Formula & System & Functional & Remark & log₁₀ of the reaction probability per gas-surface collision at 300 °C, without blocking by the layer \\
\hline
reaction Ir(MeCp)(cod)* → Ir(cyclo[CCH2CH2CHCHCH2CH2CH])(MeCp)* + H* on Ir(111) precovered with 1.2 (MeCp) per nm² & 1.61 nm² cell, cod: 1,5-cyclooctadiene & harmonic transition-state theory on optB88-vdW//rev-vdW-DF2 & the same calculation in rev-vdW-DF2 missed its lab check on clean surfaces' barriers; the barrier may be too high, as the path starts above the reactants' lowest state; any barrier to entering the layer is left out; may be too fast, as any rise to the separated fragments isn't counted & -1.9 \\
reaction Ru(C6H6)(chd)* → Ru(cyclo[CCHCHCHCHCH])(chd)* + H* on Ru(0001) precovered with 10.1 H per nm² & 1.59 nm² cell, chd: 1,3-cyclohexadiene & harmonic transition-state theory on rev-vdW-DF2 & this method missed its lab check on clean surfaces' barriers; the search may have missed a lower arrangement of the layer; any barrier to entering the layer is left out; may be too fast, as any rise to the separated fragments isn't counted & 0.0 \\